Calculated properties

a-InGaZnO4 (low density, 5.24 g/cc), O atom (bonded to 1 In, 1 Ga and 2 Zn; 2.81 Å from the defect) at an O vacancy holding one H (charge +1; as H on metal; the missing O was bonded to 1 In, 2 Ga and 1 Zn; nearest metals Ga at 2.0 Å, Ga at 2.0 Å, Zn at 2.1 Å, In at 2.4 Å and Zn at 3.7 Å) by LAK on r2SCAN geometries (remark: such values missed their lab check; a learned potential made the glass; the structure isn't a minimum in HSE06) → nuclear quadrupole coupling constant C_Q of ¹⁷O -3.19 MHz